Computed values

rhombohedral InAu3Pd6(0001) surface [R-3m] by the study of adsorption in BEEF-vdW (on RPBE's structures) => σ_BEEF-vdW(ΔE_ads(O)) 0.24 eV, standard deviation σ_BEEF of the binding energy of adsorbed OH 0.21 eV, BEEF-vdW ensemble spread of the difference between the O* and OH* binding energies 0.13 eV
rhombohedral Al4Co3(0001) surface [R-3m] by the study of adsorption in BEEF-vdW (on RPBE's structures) => σ_BEEF-vdW(ΔE_ads(O)) 0.31 eV, σ_BEEF-vdW(ΔE_ads(N)) 0.27 eV, BEEF-vdW error estimate for the adsorption energy of nitrogen relative to that of oxygen 0.23 eV
rhombohedral Sc2GeTe(10-14) surface [R-3m], slab: large by the study of adsorption in BEEF-vdW (on RPBE's structures) => σ_BEEF-vdW(ΔE_ads(O)) 0.26 eV